First-principles data

Within DFT-r2SCAN, Ba$_{3}$Hf$_{2}$ZrO$_{9}$ [P$\bar{3}$m1, No. 164] (temperature: 600 K) is found to have an a-axis phonon thermal conductivity κ$_{ph}$ of 3.0 W/m-K, a κ$_{L}$ along b of 3.0 W/m-K and a κ$_{L}$ along c of 2.9 W/m-K.
D022 VNi3 [I4/mmm] (at 600 K) was studied in DFT-r2SCAN (remark: metallic, and in good metals electrons carry most of the heat; by r2SCAN, their part is 54 W/(m K) at 300 K; the lattice part leaves out scattering by electrons, so may be too high), where its lattice thermal conductivity (k$_{L}$) equals 11 W/m-K, its lattice thermal conductivity κ$_{pure}$ of isotopically pure material equals 12 W/m-K, its phonon thermal conductivity κ$_{ph}$ in grains of size 100 nm equals 9.5 W/m-K, its phonon thermal diffusivity D$_{ph}$ equals 2.9 mm²/s, its volumetric heat capacity at constant volume equals 3.73 MJ/(m³ K) and its anharmonic phonon line width in % of frequency (heat-capacity-weighted average) equals 1.2.
Within DFT-r2SCAN, SrFe$_{2}$OS$_{2}$ [Pmmn, No. 59] (temperature: 300 K) is found to have an a-axis phonon thermal conductivity κ$_{ph}$ of 5.5 W/m-K, a κ$_{L}$ along b of 3.9 W/m-K and a κ$_{L}$ along c of 3.8 W/m-K.
Al$_{4}$CO$_{4}$ [Cmc2$_{1}$, No. 36] (temperature: 600 K) was studied in DFT-r2SCAN, where its lattice thermal conductivity (k$_{L}$) equals 19 W/m-K, its lattice thermal conductivity κ$_{pure}$ of isotopically pure material equals 19 W/m-K, its phonon thermal conductivity κ$_{ph}$ in grains of size 100 nm equals 11 W/m-K, its phonon thermal diffusivity D$_{ph}$ equals 6.7 mm²/s, its volumetric heat capacity at constant volume equals 2.92 MJ/(m³ K) and its anharmonic phonon line width in % of frequency (heat-capacity-weighted average) equals 0.99.
Within DFT-r2SCAN, KV$_{5}$S$_{8}$ [Cm, No. 8] (temperature: 600 K) is found to have an a-axis phonon thermal conductivity κ$_{ph}$ of 1.3 W/m-K, a κ$_{L}$ along b of 3.1 W/m-K and a κ$_{L}$ along c of 1.2 W/m-K.
Within DFT-r2SCAN, ZnBeSi$_{2}$N$_{4}$ [I$\bar{4}$, No. 82] (temperature: 600 K) is found to have an a-axis phonon thermal conductivity κ$_{ph}$ of 20 W/m-K, a κ$_{L}$ along b of 20 W/m-K and a κ$_{L}$ along c of 24 W/m-K.
Gd$_{5}$As$_{2}$O$_{10}$I [C2/m, No. 12] (temperature: 300 K) was studied in DFT-r2SCAN, where its a-axis phonon thermal conductivity κ$_{ph}$ equals 2.6 W/m-K, its κ$_{L}$ along b equals 3.2 W/m-K and its κ$_{L}$ along c equals 1.7 W/m-K.
Within DFT-r2SCAN, Na$_{2}$TeO$_{3}$ [P2$_{1}$/c, No. 14] (temperature: 300 K) is found to have an a-axis phonon thermal conductivity κ$_{ph}$ of 1.8 W/m-K, a κ$_{L}$ along b of 1.8 W/m-K and a κ$_{L}$ along c of 1.9 W/m-K.